Calculated properties

When a Si–Ta defect pair (Si_{Hf}–Ta_{Hf}) in ferroelectric orthorhombic HfO2 (charge -2, spin 1/2, about C1 symmetry, nucleus: Hf with 7 O at 2.01 to 2.38 Å, 3.36 Å from the atom with the most spin) is calculated with r2SCAN on HSE06 geometries (remark: hardly checked against measurements for such a metal; the electron may be partly the host's own; the isotropic part lacks core polarization), the isotropic ¹⁷⁷Hf hyperfine coupling a is 6.76 MHz and the axial ¹⁷⁷Hf hyperfine coupling b (A∥ = a + 2b) is 0.21 MHz.
When S on O's site in HfZrO4 (space group Pc) (polar orthorhombic phase, Hf and Zr in alternate (001) planes, charge -1, spin 1/2, on the O site with 1 Hf and 2 Zr at a mean 2.11 Å, about C1 symmetry, nucleus: Hf with 7 O at 2.03 to 2.27 Å, 3.42 Å from the atom with the most spin) is calculated with DD-PBE0 on HSE06 geometries (remark: hardly checked against measurements for such a metal; the isotropic part lacks core polarization), the isotropic ¹⁷⁷Hf hyperfine coupling a is 7.69 MHz and the axial ¹⁷⁷Hf hyperfine coupling b (A∥ = a + 2b) is -0.40 MHz.
We ran r2SCAN on HSE06 geometries on La on Hf's site next to interstitial H in HfSiO4 (space group I41/amd) (charge +1, spin 1/2, about C1 symmetry, nucleus: Hf with 8 O at 2.03 to 2.30 Å, 2.08 Å from the atom with the most spin) (remark: the defect's images may have set the spin's place; the isotropic part lacks core polarization) and found that its isotropic ¹⁷⁷Hf hyperfine coupling a is -16.0 MHz and its axial ¹⁷⁷Hf hyperfine coupling b (A∥ = a + 2b) is -0.55 MHz.